DFT results

Cd₂AlCr₃S₈ in R-3m was studied in r2SCAN+rVV10, where its G_H equals 34.79 GPa, its VRH Young's modulus equals 92.68 GPa, its largest local spin magnetic moment μ_spin equals 2.782 Bohr magnetons, its mixing enthalpy with respect to Fd-3m CdCr₂S₄ and Fd-3m CdAl₂S₄ equals -2.025 meV/atom, its VRH Poisson's ratio equals 0.332 and its v_L (polycrystal) equals 5.811 km/s.